DFT results

Crystal & System & Theory & Remark & Transition level above valence band of amorphous InGaZnO4 (+2/0) [eV] \\
\hline
Cu on Ga's site with added H near the interface of amorphous SiO2 on amorphous InGaZnO4 & 2.8 Å into the amorphous InGaZnO4 from interface 1 & r2SCAN meta-GGA & one site in one model; the glass itself may hold the carrier; involves a charge at which the stack's own anions bond to each other; not checked against measurements & 0.10 \\